{"compound": "K2SnCl2F2", "space_group": "Pnma, no. 62", "system": "(111) facet", "method": "r2SCAN+rVV10", "surface energy [J m⁻²]": 0.25}
{"compound": "LiYTi2O6", "space_group": "Pmc2_1, no. 26", "method": "r2SCAN", "E_form [eV per atom]": -3.38}
{"compound": "Sc6IrO12", "space_group": "R-3, no. 148", "method": "r2SCAN", "density ρ [g/cc]": 5.06, "decomposition energy ΔE_d (compound minus competing phases) [meV per atom]": 4, "cohesive energy [eV per atom]": 6.63}
{"compound": "CaGa2Ge2As2", "space_group": "R-3m, no. 166", "method": "r2SCAN+rVV10", "density ρ [g/cc]": 4.98, "cohesive energy [eV per atom]": 3.78}
{"compound": "Cr3VO6", "space_group": "R32", "method": "r2SCAN+U+rVV10", "V/N [Å³ per atom]": 9.8}
{"compound": "Zn2In3VO9", "space_group": "Cmcm, no. 63", "method": "HSE06", "V/N [Å³ per atom]": 11.8}
{"compound": "In5O2", "space_group": "P-3m1", "method": "r2SCAN", "bulk modulus B_0 [GPa]": 56}
{"compound": "CaGe(BO3)2", "space_group": "R-3, no. 148", "method": "r2SCAN", "G [GPa]": 75, "elastic modulus (E) [GPa]": 192}
{"compound": "OsGaAs", "space_group": "C2/m, no. 12", "method": "r2SCAN+rVV10", "bulk modulus B_0 [GPa]": 174}
{"compound": "CuGeAsTe", "space_group": "R3m, no. 160", "method": "r2SCAN+rVV10", "V/N [Å³ per atom]": 24.2}
{"compound": "Mg2B2O5", "space_group": "P21/c", "method": "HSE06", "computed E_gap [eV]": 7.25}
{"compound": "Sn3Ge5Si2O20", "space_group": "P2, no. 3", "system": "(111) facet", "method": "r2SCAN", "surface energy [J m⁻²]": 1.27}
{"compound": "Mg2Zr4Pt4Sn5", "space_group": "R3m, no. 160", "method": "HSE06", "computed minimum vertical gap between the valence and conduction bands [eV]": 0.46}
{"compound": "Sb4Se5S", "space_group": "P2_1, no. 4", "method": "r2SCAN+rVV10", "computed E_gap [eV]": 1.24}
{"compound": "Mg3Ni4O8", "space_group": "R-3m", "method": "r2SCAN+U", "maximum local magnetic moment [μ_B]": 1.70, "net magnetization [T]": 0.00, "E(lowest non-FM order) − E(FM) [meV per magnetic atom]": -2}
{"compound": "LiGaGeO4", "space_group": "P4_122, no. 91", "method": "HSE06", "computed minimum vertical gap between the valence and conduction bands [eV]": 4.79, "computed band-gap energy (incl. SOC) [eV]": 4.75}
{"compound": "IrGeAs", "space_group": "Pmn2_1, no. 31", "method": "HSE06", "computed E_gap [eV]": 0.34}
{"compound": "LiTi2N3", "space_group": "Cmcm, no. 63", "method": "r2SCAN", "E_form [eV per atom]": -1.57}
{"compound": "Bi2ZrO4S", "space_group": "P4/mmm, no. 123", "method": "HSE06", "total magnetic moment per atom [μB per atom]": 0.00}
{"compound": "RePN4", "space_group": "I-4, no. 82", "method": "r2SCAN", "total magnetic moment per atom [μB per atom]": 0.00}
{"compound": "G-type La2Si2O7", "system": "(102) facet", "method": "r2SCAN", "surface energy [J m⁻²]": 0.99}
{"compound": "DyCuZnAl2", "space_group": "I4mm, no. 107", "method": "PBEsol", "E_form [eV per atom]": -0.44}
{"compound": "zinc blende BP", "method": "TASK", "excess of the minimum direct energy gap over E_g (DFT, TASK functional) [eV]": 2.07}
{"compound": "KGaSnSi4P2", "space_group": "P3m1", "system": "temperature: 300", "method": "Boltzmann equation in PET-MAD, on a structure that the potential relaxed and DFT didn't", "average κ_L at room temperature (MLIP, BTE) [W/m·K]": 12.15, "largest eigenvalue of the κ_l tensor at room temperature (MLIP + BTE) [W/m·K]": 17.11, "lowest directional lattice thermal conductivity at room temperature from the Boltzmann transport equation with a machine-learning interatomic potential [W/m·K]": 2.22, "κ_L,max/κ_L,min at room temperature (MLIP, BTE)": 7.70, "κ_L,avg (300 K, isotopically pure, BTE, MLIP) [W/m·K]": 13.00, "average phonon linewidth-to-frequency ratio at room temperature from the Boltzmann transport equation with a machine-learned interatomic potential [%]": 0.66}